Computed values

P in fcc Ir at the Σ = 11 symmetric tilt boundary, GB plane (113), rotation axis [1-10], 1 solute atom per 0.86 nm² / RPBE (remark: the same calculation in r2SCAN missed its lab check) / segregation energy from a substitutional site in bulk Ir (negative if bound) (most stable site) -0.89 eV